compound & symmetry & case & functional & remark & effective mass of electrons [m_0] \\
\hline
PbHfO2S & P4/mmm & at 12 GPa & DFT-PBE & - & 0.16 \\
MgCdZn2S4 & P3m1 & - & DFT-PBE & - & 0.18 \\
LiZnP & F-43m, cubic & +2.25% uniaxial strain along [110] & DFT-PBE & - & 0.34 \\
NbVMoO8 & Cm & - & LDA+U & - & 1.04 \\
PbGeSi₂N₄O₂ & P1, triclinic & - & DFT-PBE & - & 0.59 \\
Li₂MnCl₄ & Fmmm, orthorhombic & -1.5% biaxial strain in the (001) plane & DFT-PBE & doubtful & 6.55 \\
Al₂AsSb & R3m, rhombohedral & - & DFT-PBEsol & - & 0.10 \\
BaSnS₂ & P2₁/c, monoclinic & - & DFT-PBE & - & 0.36 \\
PbSi₅C₆ & P3m1, trigonal & - & LAK & - & 0.42 \\
α-PbO & - & - & DFT (LDA) & - & 0.29 \\
ilmenite CdSnO3 & R-3 & - & DFT-PBEsol & - & 0.16 \\
cubic perovskite BaZrO₃ & - & +2.25% uniaxial strain along [001] & DFT-r2SCAN & - & 0.52 \\